Simulation summary

formula; system; theory; remark; ETS − EIS, with the adsorbed reactant as initial state [eV]; Ea,app (from the gas-phase reactant) [eV]
hfac ligand loss on Ru(0001) (Zn(C2H5)(hfac)* → Zn(C2H5)* + hfac*); hfac: hexafluoroacetylacetonate; RPBE//rev-vdW-DF2; "the saddle has no imaginary mode on a rigid slab; the top lies below the separated reactants or products"; -0.08; -0.21
surface reaction BH3_ads → BH2_ads + H_ads on single-crystal Cu(111); -; r2SCAN+rVV10//rev-vdW-DF2; the same calculation in rev-vdW-DF2 missed its lab check; 0.66; -1.12